Calculated properties

CdMgZn2Te4 [I-4]
functional: PET-OMat-S (machine-learned potential)
remark: without LO-TO splitting
highest optical phonon frequency at Γ: 237 cm^-1

Zn5S3Te2 [C2], +1.5% uniaxial strain along [010]
functional: PET-OMat-S (machine-learned potential)
atomic volume: 23.7 Å^3/atom